r²SCAN run on Ta-Ru-Rh compound Ta₆RuRh₅ (space group Immm, #71) finished: bare intraband plasma frequency ħω_p = 6.09 eV, smallest principal Drude plasma energy ħω_p = 5.41 eV, lowest-energy plasmon = 10.14 eV, solar absorptance of an opaque sample = 36 %, visible light transmission (VLT) through a 10 nm film = 15 %, width of the hyperbolic frequency range = 0.00 eV
r²SCAN run on scandium silver antimonide (ScAgSb₂) (space group P4/nmm, #129) finished: bare intraband plasma frequency ħω_p = 4.57 eV, smallest principal Drude plasma energy ħω_p = 2.41 eV, lowest-energy plasmon = 14.76 eV, solar absorptance of an opaque sample = 42 %, visible light transmission (VLT) through a 10 nm film = 22 %, width of the hyperbolic frequency range = 0.22 eV
r²SCAN run on Sc-Mn-Ga compound ScMnGa (space group Imma, #74) finished: bare intraband plasma frequency ħω_p = 3.78 eV, smallest principal Drude plasma energy ħω_p = 3.53 eV, lowest-energy plasmon = 15.30 eV, plasmonic quality factor −ε1/ε2 at 633 nm = 0.20, solar absorptance of an opaque sample = 45 %, visible light transmission (VLT) through a 10 nm film = 33 %
r²SCAN run on Mg-Cr-Ir compound MgCr₂Ir₃ (space group P4/mmm, #123) finished: bare intraband plasma frequency ħω_p = 4.40 eV, smallest principal Drude plasma energy ħω_p = 2.51 eV, plasmonic quality factor −ε1/ε2 at 633 nm = 0.38, solar absorptance of an opaque sample = 33 %, visible light transmission (VLT) through a 10 nm film = 17 %, width of the hyperbolic frequency range = 0.00 eV
r²SCAN run on vanadium gallium carbide (V₂GaC) (space group R3m, #160) finished: bare intraband plasma frequency ħω_p = 4.05 eV, smallest principal Drude plasma energy ħω_p = 2.12 eV, lowest-energy plasmon = 18.08 eV, solar absorptance of an opaque sample = 47 %, visible light transmission (VLT) through a 10 nm film = 24 %, width of the hyperbolic frequency range = 0.00 eV
r²SCAN run on LaMgAuIn (space group F-43m) finished: bare intraband plasma frequency ħω_p = 5.16 eV, lowest-energy plasmon = 11.93 eV, plasmonic quality factor −ε1/ε2 at 633 nm = 0.74, solar absorptance of an opaque sample = 36 %, visible light transmission (VLT) through a 10 nm film = 32 %, average interband contribution to Im(ε) in the 800–2500 nm range = 32
r²SCAN run on LaIr2Al3 (space group P6/mmm) finished: bare intraband plasma frequency ħω_p = 4.90 eV, smallest principal Drude plasma energy ħω_p = 3.17 eV, lowest-energy plasmon = 15.55 eV, plasmonic quality factor −ε1/ε2 at 633 nm = 0.39, solar absorptance of an opaque sample = 41 %, visible light transmission (VLT) through a 10 nm film = 37 %
r²SCAN run on tetragonal GaNiMn₂ finished: bare intraband plasma frequency ħω_p = 3.09 eV, lowest-energy plasmon = 16.38 eV, solar absorptance of an opaque sample = 46 %, visible light transmission (VLT) through a 10 nm film = 22 %, width of the hyperbolic frequency range = 0.00 eV, average interband contribution to Im(ε) in the 800–2500 nm range = 28